Calculated properties

formula	space group	functional	n(Co 3d) per atom summed over filled states	occupied Co 3d band center relative to the Fermi level [eV]	n(O 2p) per atom summed over filled states	occupied O 2p band center relative to the Fermi level [eV]	n(F 2p) per atom summed over filled states	occupied F 2p band center relative to the Fermi level [eV]
Co$_{3}$O$_{5}$F	P2/m	r²SCAN+U	7.0	-3.54	4.8	-3.92	5.6	-5.93